{"compound": "trigonal CsScGeBr6 (11-20) surface", "space_group": "P312, No. 149", "system": "3.5 Å thick layer", "method": "r2SCAN meta-GGA", "γ_surf [J m⁻²]": 0.1}
{"compound": "tetragonal Ta5Sb4 (0 0 1) surface", "space_group": "I4/m, No. 87", "system": "3.5 Å thick layer", "method": "r2SCAN meta-GGA", "γ_surf [J m⁻²]": 1.6}
{"compound": "monoclinic SrCF (0 1 0) surface", "space_group": "C2/m, No. 12", "system": "10.2 Å thick layer", "method": "HSE06 hybrid DFT", "γ_surf [J m⁻²]": 0.6}
{"compound": "Cs3Rb3Bi2", "space_group": "P3m1", "system": "(11-20) surface, 9.7 Å film", "method": "HSE06 hybrid DFT", "remark": "doubtful: it includes the strain energy of another functional's geometry", "γ_surf [J m⁻²]": 0.2}
{"compound": "cubic neptunium(IV) oxide (NpO2)", "space_group": "Fm-3m, No. 225", "system": "(1 1 0) slab, 7.5 Å thick layer", "method": "r2SCAN meta-GGA", "remark": "doubtful: it includes the strain energy of another functional's geometry", "γ_surf [J m⁻²]": 1.3}
{"compound": "cubic YRhPdZn (1 1 0) surface", "space_group": "F-43m, No. 216", "system": "4.5 Å thick layer", "method": "r2SCAN+D3(BJ)-ATM", "γ_surf [J m⁻²]": 1.2}
{"compound": "trigonal InAlSbAs (11-20) surface", "space_group": "P3m1, No. 156", "system": "4.3 Å thick layer", "method": "r2SCAN meta-GGA", "γ_surf [J m⁻²]": 0.5}
{"compound": "PbVAsO6", "space_group": "P312", "system": "(11-20) surface, 5.0 Å film", "method": "r2SCAN+rVV10", "γ_surf [J m⁻²]": 0.4}
{"compound": "orthorhombic TaNb2Mo3 (0 1 0) surface", "space_group": "Cmmm, No. 65", "system": "9.2 Å thick layer", "method": "PET-OMat-S (machine-learned potential)", "γ_surf [J m⁻²]": 2.4}
{"compound": "trigonal Co5Pd (10-10) surface", "space_group": "P-3m1, No. 164", "system": "6.6 Å thick layer", "method": "HSE06 hybrid DFT", "remark": "doubtful: it includes the strain energy of another functional's geometry", "γ_surf [J m⁻²]": 1.7}
{"compound": "tetragonal Ba8Ca (0 0 1) surface", "space_group": "I4/mmm, No. 139", "system": "9.4 Å thick layer", "method": "r2SCAN meta-GGA", "γ_surf [J m⁻²]": 0.3}
{"compound": "monoclinic BaUTe4 (1 0 0) surface", "space_group": "C2/m, No. 12", "system": "12.3 Å thick layer", "method": "DFT (PBEsol)", "γ_surf [J m⁻²]": 0.4}
{"compound": "tetragonal Ti2V2Mn (1 1 0) surface", "space_group": "I4/mmm, No. 139", "system": "6.4 Å thick layer", "method": "r2SCAN meta-GGA", "remark": "doubtful", "γ_surf [J m⁻²]": 2.1}
{"compound": "Ti6Pb2O", "space_group": "P-3m1", "system": "(10-10) surface, 10.3 Å film", "method": "vdW-DF2", "remark": "doubtful: it includes the strain energy of another functional's geometry", "γ_surf [J m⁻²]": 0.9}
{"compound": "tetragonal ZrTaIr2 (1 1 0) surface", "space_group": "P4/mmm, No. 123", "system": "6.3 Å thick layer", "method": "PET-OMAD-S (machine-learned potential)", "γ_surf [J m⁻²]": 2.4}
{"compound": "hexagonal VMoSi (10-10) surface", "space_group": "P-62m, No. 189", "system": "23.0 Å thick layer", "method": "HSE06 hybrid DFT", "remark": "doubtful: it includes the strain energy of another functional's geometry", "γ_surf [J m⁻²]": 2.6}
{"compound": "tetragonal ordered W0.1Mo0.9 (1 1 0) surface", "space_group": "P4/mmm, No. 123", "system": "8.9 Å thick layer", "method": "r2SCAN meta-GGA", "γ_surf [J m⁻²]": 3.1}
{"compound": "SrLaZn2Si2", "space_group": "P-3m1", "system": "(11-20) surface, 10.5 Å film", "method": "PET-OMat-S (machine-learned potential)", "γ_surf [J m⁻²]": 1.0}
{"compound": "tetragonal Mg2PdSn2 (0 0 1) surface", "space_group": "I41/amd, No. 141", "system": "4.9 Å thick layer", "method": "PET-OMAD-S (machine-learned potential)", "γ_surf [J m⁻²]": 0.7}
{"compound": "B4P2AsSb", "space_group": "R3m", "system": "(11-20) surface, 8.4 Å film", "method": "DFT-LDA", "remark": "doubtful: it includes the strain energy of another functional's geometry", "γ_surf [J m⁻²]": 1.6}
{"compound": "tetragonal Y2Sc2CSb2 (1 0 0) surface", "space_group": "I4/mmm, No. 139", "system": "4.4 Å thick layer", "method": "HSE06 hybrid DFT", "remark": "doubtful: it includes the strain energy of another functional's geometry", "γ_surf [J m⁻²]": 1.1}
{"compound": "rhombohedral MgNi2In4 (10-11) surface", "space_group": "R-3m, No. 166", "system": "11.1 Å thick layer", "method": "WC", "remark": "doubtful: it includes the strain energy of another functional's geometry", "γ_surf [J m⁻²]": 1.0}
{"compound": "orthorhombic InAlO3 (1 0 0) surface", "space_group": "Pnma, No. 62", "system": "10.5 Å thick layer", "method": "MACE-MPA-0+D3(BJ) (machine-learned potential)", "γ_surf [J m⁻²]": 1.8}
{"compound": "orthorhombic LaIrAuAl5 (1 0 0) surface", "space_group": "Imm2, No. 44", "system": "10.3 Å thick layer", "method": "BLYP", "remark": "doubtful: it includes the strain energy of another functional's geometry", "γ_surf [J m⁻²]": 0.9}